compound  space group  functional  remark  result
B8N7P  Pm  revPBE  doubtful: the average over energy may be far from the value at the Fermi level itself, and can even change the other way  electronic density of states near the Fermi level (within about 0.4 eV) 0.005 states/eV per atom
Al4In2PAs5  Pm  r2SCAN  -  effective mass of electrons 0.32 m0